* CePdCd (space group P-62m): r2SCAN net magnetic moment 0.39 μB per atom
* ScTi5Sn3 (space group P63/mcm): r2SCAN net magnetic moment 0.00 μB per atom